| Formula | System | Theory | Remark | Result |
|---|---|---|---|---|
| slab model of the orthorhombic Pca21 Hf$_{0.5}$Zr$_{0.5}$O$_{2}$ (111) surface (free-standing, 5 cation layers) | P ∥ c, alternating Hf/Zr planes, 3 NH$_{3}$(ads)/45 Å² on each face | one-shot HSE06 on r2SCAN+rVV10 orbitals and geometries | this method missed its lab check; sensitive to the arrangement of H; the k-mesh can miss a band edge | ionization energy from the bulk VBM at the positive polar surface 4.68 eV; ionisation energy from the bulk band edge (polarisation's negative face) 6.02 eV |
| a free-standing (001) film of 6 cation layers cut from antipolar orthorhombic (Pbca) HfO2 | indexed on a 10.0 × 5.2 × 5.0 Å cell, at +3% biaxial strain, bare | r2SCAN+rVV10 | not checked against measurements; the k-mesh can miss a band edge | average ionization potential of the two surfaces 8.09 eV; electron affinity referenced to the mean vacuum level of the two surfaces 3.70 eV; computed electronic band gap (counting any surface states) 4.39 eV |